PET-OMat-S (machine-learned potential) run on Pt8CoFe3 (No. 10) (remark: not the ground state) finished: atomic volume = 14.5 Å³/atom